Calculations on an S atom (in C2H5S; bonded to C, and to Al of the surface) of reacted EtSH (split into C2H5S (on Al) and H (on O)) on bare amorphous Al2O3 substrate (coverage 0.90 per nm²) with PBEsol ΔSCF on r²SCAN+rVV10 geometries (remark: not checked against measurements; one small patch, and a learned potential made the glass; other products may be lower) yield a shift in sulfur 2p3/2 binding energy from that of sulfur bonded to hydrogen and carbon in ethanethiol vapour of -2.14 eV.